We ran DFT (r2SCAN) on SrCaSn2O6 [Pmn2_1] and found that its maximum polar-mode LO frequency ωLO is 741 cm⁻¹. We ran r2SCAN+U and HSE06 on Sr2CoRuO6 [C2/m] and found that its maximum polar-mode LO frequency ωLO is 814 cm⁻¹. We ran r2SCAN+U and HSE06 on NiAu2InO6 [C2/c] and found that its maximum polar-mode LO frequency ωLO is 767 cm⁻¹. When Ba2Ca2P2O [I4/mmm] is calculated with r2SCAN and r2SCAN+rVV10, the maximum polar-mode LO frequency ωLO is 411 cm⁻¹. We ran r2SCAN and r2SCAN+rVV10 on Ba3Sr3Sb4As2 [P-62m] and found that its maximum polar-mode LO frequency ωLO is 162 cm⁻¹. We ran r2SCAN and r2SCAN+rVV10 on Cd4TeSe2S [I-42m] and found that its maximum polar-mode LO frequency ωLO is 285 cm⁻¹. We ran r2SCAN+rVV10 and HSE06 on MnC12N4H8Se2Cl2 [P-1] and found that its maximum polar-mode LO frequency ωLO is 3210 cm⁻¹. We ran r2SCAN+U+rVV10 and HSE06 on KMo2O2Cl7 [C2/c] and found that its maximum polar-mode LO frequency ωLO is 1048 cm⁻¹. We ran DFT (r2SCAN) on CsLi2(OH)3 [P21/m] and found that its maximum polar-mode LO frequency ωLO is 3822 cm⁻¹. When Zr2Pt2AlBi [I-42d] is calculated with DFT (r2SCAN), the maximum polar-mode LO frequency ωLO is 293 cm⁻¹. When Gd3BiO7 [P-1] is calculated with r2SCAN and HSE06, the maximum polar-mode LO frequency ωLO is 648 cm⁻¹. We ran DFT (r2SCAN) on Sr2TmTaO6 [P21/c] and found that its maximum polar-mode LO frequency ωLO is 707 cm⁻¹. We ran r2SCAN and r2SCAN+rVV10 on MgZnSe2 [Cm] and found that its maximum polar-mode LO frequency ωLO is 340 cm⁻¹. We ran DFT (r2SCAN) on NaLiSe [Pnma] and found that its maximum polar-mode LO frequency ωLO is 381 cm⁻¹. We ran r2SCAN and r2SCAN+rVV10 on YAsTe [Pnma] and found that its maximum polar-mode LO frequency ωLO is 204 cm⁻¹. When LaCu2O4 [C2/c] is calculated with r2SCAN and HSE06, the maximum polar-mode LO frequency ωLO is 661 cm⁻¹.